Computed values

| Formula | Space group | Functional | Remark | ΔH_mix relative to Pb4CdS2Se3 (R3m) and Pb4CdTe2Se3 (R3m) [meV atom⁻¹] |
|---|---|---|---|---|
| Cd2 Pb8 S3 Se6 Te1 | No. 6 | GAM | doubtful: it includes the strain energy of another functional's geometry | 12.03 |